Calculated properties

Calculations on a vacancy of Si next to interstitial H in diamond cubic Si (Fd-3m) (charge -1, spin 1, about C3v symmetry, nucleus: Si with 4 Si at 2.36 to 2.37 Å, 3.98 Å from the atom with the most spin, mean of 6 alike) with DD-PBE0 on HSE06 geometries (remark: the ground state is unsure; the isotropic part lacks core polarization) yield a ²⁹Si isotropic hyperfine coupling constant of -11.8 MHz and an anisotropic ²⁹Si hyperfine constant b (A∥ = a + 2b) of -1.97 MHz.